Computed values

Q: What does CCSD(T)//ωB97X-D3(BJ) give for the gas-phase ion-pair formation e⁻ + SeMe(CF3) → Se(CF3)⁻ + CH3⁺ + e⁻ (remark: not checked against measurements)?
A: The thermochemical threshold energy at 0 K is 9.66 eV.